First-principles data

According to GGA-PBEsol, a (11-20)-oriented Ba2Zn2O2SeTe surface [P3m1] (film 6.3 angstroms in thickness) has a γ_surf of 0.46 J m-2.

At the GGA-PBEsol level, the neutral oxygen self-interstitial in CaZrTi2O7 [C2] (pure-element reservoirs, 33-atom supercell) shows a formation enthalpy of 0.54 eV.

At the PBEsol+DMFT level, Fe6CoGe [C2/m] shows a largest persistent d-electron local moment in the paramagnet of 2.235 Bohr magnetons and a largest instantaneous d-electron local moment of 2.557 Bohr magnetons.

According to SevenNet-l3i5 (machine-learned potential), neutral tin on the selenium site (site 5 of 5) in Zr2Sn2S3Se5 [P3m1] (pure-element reservoirs, 36-atom supercell) (remark: doubtful: it includes the strain energy of another functional's geometry) has a formation enthalpy of 2.48 eV.